Computed values

- CaSiN2 (space group Cc): r2SCAN+rVV10 phonon energy ħω below which 90% of the lattice screening arises 127 meV